{"formula": "langasite-type NbAl3Ca3Si2O14", "case": "titanium-for-aluminum substitution, growth conditions giving the lowest defect formation energy", "xc": "r2SCAN with HSE06 band edges", "E_form (EF at midgap) [eV]": -0.87}
{"formula": "YAP (AlYO3)", "case": "manganese-for-yttrium substitution, growth conditions giving the lowest defect formation energy", "xc": "r2SCAN with HSE06 band edges", "E_form (EF at midgap) [eV]": 0.61}
{"formula": "Ca2V2O7", "sg": "C2/m", "case": "Si on V's site, in the growth that favours it most", "xc": "r2SCAN with HSE06 band edges", "remark": "further charges may be stable", "E_form (EF at midgap) [eV]": 1.14}
{"formula": "ZnZrNb2O8", "sg": "P2", "case": "Al on Zn's site, in the growth that favours it most", "xc": "r2SCAN with HSE06 band edges", "remark": "further charges may be stable", "E_form (EF at midgap) [eV]": -0.87}